{"formula": "C_1 on Re(0001)", "xc": "r2SCAN+rVV10", "adatom–Re bond length (shortest) at the most stable site [angstrom]": 1.97, "zad − z_top(clean) at the lowest-energy site [angstrom]": 1.19, "Bader charge at the lowest-energy site [e]": -1.01, "magnitude of the adatom's Hirshfeld magnetic moment (spin only) at the lowest-energy site [μ_B]": 0.00, "energy in the hcp hollow less that in the fcc hollow [eV]": 0.181}